crystal  space group  theory  E<sub>surf</sub> [J m-2]
GaAlTe<sub>3</sub>(021)  No. 9  DFT (r2SCAN)  0.37